Calculated properties

Q: What does DFT (PBEsol) give for Cu<sub>9</sub>NiPt<sub>2</sub> (space group #123)?
A: The a-axis lattice constant is 3.648 angstrom, the cell parameter along the c axis is 10.81 angstrom, the ρ<sub>calc</sub> is 11.78 g/cc and the mean NN distance is 2.535 angstrom.